Computed values

- amorphous In-Ga-Zn-O (In:Ga:Zn = 2:1:3), Zn atom (neighbours O at 1.95 and 2.05 Å; nearest metal Zn at 2.89 Å; 1.87 Å from the defect) with the most spin in its sphere at an O vacancy holding one H (charge 0; as H on metal; the missing O was bonded to 1 In and 2 Zn; nearest metals Zn at 1.9 Å, In at 2.2 Å, Zn at 2.2 Å, In at 2.8 Å and Zn at 3.1 Å): LAK on r²SCAN geometries (remark: a learned potential made the glass; it may ionize in a larger cell; this form is never the stable one in HSE06) local s spin magnetization inside the PAW sphere 0.177 electrons, p-orbital spin population in the atom's PAW sphere 0.069 electrons, d-projected spin population within the atomic PAW sphere -0.009 electrons
- amorphous In-Ga-Zn-O (In:Ga:Zn = 4:1:1), In atom (neighbours O at 2.04, 2.07, 2.13 and 2.15 Å; nearest metal Zn at 3.14 Å; 2.51 Å from the defect) at an O vacancy with one H 4.2 Å away (charge 0; as H on metal; the missing O was bonded to 1 In and 2 Ga; the metals nearest to the vacant site are In at 1.9 Å, Zn at 2.0 Å, In at 2.4 Å, In at 2.5 Å and Ga at 3.4 Å): r2SCAN meta-GGA (remark: a learned potential made the glass; the structure isn't a minimum in HSE06; this form is never the stable one in HSE06) local s spin magnetization inside the PAW sphere -0.001 electrons, p-orbital spin population in the atom's PAW sphere 0.000 electrons, d-projected spin population within the atomic PAW sphere 0.004 electrons
- amorphous In-Ga-Zn-O (In:Ga:Zn = 4:2:3), Zn atom (neighbours O at 1.92, 2.01 and 2.14 Å; nearest metal Zn at 2.68 Å; 3.04 Å from the defect) with the most spin in its sphere at an O vacancy holding one H (charge 0; as H on metal; the missing O was bonded to 3 In; nearest metals In at 2.0 Å, In at 2.0 Å, In at 2.3 Å, Zn at 2.8 Å and Zn at 3.0 Å): HSE06 on r²SCAN geometries (remark: a learned potential made the glass; it may ionize in a larger cell; this form is never the stable one in HSE06) local s spin magnetization inside the PAW sphere 0.118 electrons, p-orbital spin population in the atom's PAW sphere 0.065 electrons, d-projected spin population within the atomic PAW sphere -0.004 electrons
- a-InGaZnO₄ at a low density of 5.53 g/cm³, In atom (neighbours O at 2.08, 2.09, 2.17, 2.18 and 2.23 Å; nearest metal Ga at 2.96 Å; 4.73 Å from the defect) at an O vacancy with one H 3.2 Å away (charge 0; as H on metal; the missing O was bonded to 3 In and 1 Ga; the metals nearest to the vacant site are In at 1.9 Å, Zn at 2.1 Å, In at 2.3 Å, Ga at 3.0 Å and Ga at 3.5 Å): LAK on r²SCAN geometries (remark: a learned potential made the glass; this form is never the stable one in HSE06) local s spin magnetization inside the PAW sphere 0.004 electrons, p-orbital spin population in the atom's PAW sphere 0.001 electrons, d-projected spin population within the atomic PAW sphere 0.000 electrons